Calculated properties

At the HSE level, Eu(H2PO4)2 in P1 shows a calculated band-gap energy of 3.1 eV. According to r2SCAN+rVV10, CeYC2Br2 in Cm has a Bader volume averaged over Ce sites of 19.8 Å^3, a Bader volume averaged over Y sites of 14.6 Å^3, a Bader volume averaged over C sites of 14.3 Å^3 and a Bader volume averaged over Br sites of 36.3 Å^3. According to r²SCAN, YCu4 in I4/mmm has an ε2^inter(3 eV) of 9.2 and an ε2^inter(5 eV) of 6.7. According to r²SCAN, Ca3SiO in Imma has an occupation n_3p per Si atom of 4.4, a DOS-weighted average of E − E_VBM over occupied Si 3p states of -1.48 eV, an occupation n_2p per O atom of 5.4 and a DOS-weighted average of E − E_VBM over occupied O 2p states of -4.98 eV. At the r²SCAN level, CaAl2SiO6 in Cc shows a bulk modulus B0 of 146 GPa. According to r2SCAN+rVV10, Cs2NaBiBr6 in P21/c has a cesium electric field gradient (Vzz) of 2.92 ×10²¹ V/m², a Cs-site field-gradient asymmetry parameter of 0.32, an abs(CQ) for Cs of 0.242 MHz, a position of the highest-frequency peak in the cesium NQR spectrum of 0.051 MHz, a sodium electric field gradient (Vzz) of 0.103 ×10²¹ V/m² and a Na-site field-gradient asymmetry parameter of 0.21. According to r²SCAN, Sc2Cu3Ga in R-3m has an E_form of -0.4 eV atom⁻¹. According to HSE, PuVF6 in P-1 has a size of the largest magnetic moment inside any plutonium atomic sphere of 4.41 μ_B and a size of the largest magnetic moment inside any vanadium atomic sphere of 1.53 μ_B. At the r2SCAN+rVV10 level, Na6Ge2Se7 in C2/c shows an electron effective mass at 5° from c* of 0.44 mₑ and a me* perpendicular to that axis of 0.38 mₑ. According to r²SCAN, Heusler Co2MnSi in Fm-3m has an ε2^inter(3 eV) of 26 and an ε2^inter(5 eV) of 9.0. According to r²SCAN, ScZr2Al6 in P6/mmm has an ε2^inter(3 eV) of 21 and an ε2^inter(5 eV) of 9.9. According to r²SCAN, ScNiSn2 in Cmcm has an ε2^inter(3 eV) of 18 and an ε2^inter(5 eV) of 12. According to r2SCAN+rVV10, C10H21NO7Zn in P-1 has a hole mass 18° off the a-axis of 6.1 mₑ and a hole effective mass at 9° from [1−10] of 23 mₑ. At the r²SCAN level, Zr3MnFe8 in R3m shows a net magnetic moment μ of 1.6 μB/atom. According to r²SCAN, Li4MnU3Se8 in R-3m has a saturation magnetization of 0.094 T and a spin polarisation at the Fermi level of 100 %. At the r²SCAN level, CaMnCuGe2 in I-4m2 shows a plasma frequency of 3.29 eV, a root mean square (RMS) electron velocity on the Fermi surface of 6.14 ×10⁵ m/s, a resistivity–mean free path product (ρλ) of 28.8 ×10⁻¹⁶ Ω m², an ωp,min of 1.53 eV, a plasma frequency along the direction where it is highest of 3.88 eV and an electrical resistivity times electron mean free path (ρ·λ) for transport along the best axis of 20.8 ×10⁻¹⁶ Ω m².